Simulation summary

DFT (r2SCAN) predicts that the 11 O atoms (those within 4 Å of the defect) at an O vacancy (charge 0; the missing O was bonded to 2 Ga and 2 Zn; nearest metals Ga at 1.5 Å, Zn at 1.8 Å, Zn at 1.9 Å, Ga at 2.4 Å and Zn at 3.5 Å) in InGaZnO4 quenched into the amorphous state at 3 K ps⁻¹ (remark: not checked against measurements; a learned potential made the glass) has a mean initial-state O 1s binding-energy shift (relative to the same atoms without the defect) of -0.01 eV.